DFT results

At the r²SCAN level, W$_{3}$SeO$_{12}$ (R$\bar{3}$) shows an E$_{f}$ of -1.77 eV atom⁻¹.